Computed values

At the ωB97M-V/C-PCM//B3LYP-D4 level, the aqueous cleavage of the Ga-P bond of GaCl2(H2O)-PH2 (a cluster model of GaP) by water (3 further explicit waters, in pure water, hydrolysis) (remark: this method missed its lab check; includes the metal's uptake of water; the metal may hold too few waters) shows a Gibbs free energy of association of the separated reactants into the reactant complex at 25 °C of -9.6 kJ mol⁻¹, a ΔG‡ of the first step (H transfer) measured from the separated reactants at 25 °C of 52.2 kJ mol⁻¹, a free energy of the intermediate with respect to the isolated reactants at 25 °C (bond unbroken, no new group on the metal center except water) of 5.8 kJ mol⁻¹ and a product-complex free energy at 25 °C, referenced to the free reactants of -12.6 kJ mol⁻¹. According to ωB97M-V/C-PCM//B3LYP-D4, Si-Sn bond breaking by OH⁻(aq) in SiGeSn modeled as a Si(OH)3-SnH3 cluster (3 further explicit waters, etchant at 1 mol/L, associative path) (remark: this method missed its lab check) has a Gibbs free energy of association of the separated reactants into the reactant complex at 25 °C of -20.3 kJ mol⁻¹, a first transition-state free energy with respect to infinitely separated reactants (silicon–oxygen bond formation and hydrogen transfer, 25 °C) of 25.7 kJ mol⁻¹, a G(first intermediate, adduct) − G(separated reactants) at 25 °C of 1.0 kJ mol⁻¹, a ΔG(isolated reactants → transition state 2) for cleavage of the Si–Sn bond at 25 °C of 12.2 kJ mol⁻¹, a G(INT2) − G(separated reactants) at 25 °C (bond broken, new group on the center) of -94.2 kJ mol⁻¹ and a ΔG‡ for H transfer via TS3 measured from the separated reactants at 25 °C of -43.7 kJ mol⁻¹.